Ba2YIrO6 (Fm-3m) by DFT-r2SCAN -> net moment 0.20 μB per atom
NaScSe2 (P2_1/m) by DFT-r2SCAN -> net moment 0.00 μB per atom
K2U2O7 (P21/m) by r²SCAN+rVV10 -> net moment 0.00 μB per atom
Co2NiBe5 (P4/mmm) by DFT-r2SCAN (remark: the magnetic order is undecided) -> net moment 0.02 μB per atom
CH2PN (Cm) by r²SCAN+D4 -> net moment 0.00 μB per atom
KAlF4 (P2/c) by DFT-r2SCAN -> net moment 0.00 μB per atom
LiCo2As2 (I4/mmm) by DFT-r2SCAN -> net moment 0.00 μB per atom
PbF3 (R-3m) by DFT-r2SCAN -> net moment 0.00 μB per atom
CuNiF5 (C2) by r²SCAN+U -> net moment 0.57 μB per atom
KLiZnO2 (C2/m) by DFT-r2SCAN -> net moment 0.00 μB per atom
TmCr(BO3)2 (R-3) by r²SCAN+U (remark: 4f moments left out; the magnetic order is undecided) -> net moment 0.30 μB per atom
Na2MgBeF6 (Fm-3m) by DFT-r2SCAN -> net moment 0.00 μB per atom
cubic antiperovskite Mn3ZnC by DFT-PBE -> net moment 1.39 μB per atom [experiment: saturation moment per atom 0.948 μB (perovskite, printed per Mn atom)]
Rb2Au2Sb (P-3m1) by DFT-r2SCAN -> net moment 0.00 μB per atom
RbCa2IO6 (P-31m) by DFT-PBE -> net moment 0.00 μB per atom
Ar2AgBiF6 (Fm-3m) by DFT-r2SCAN -> net moment 0.00 μB per atom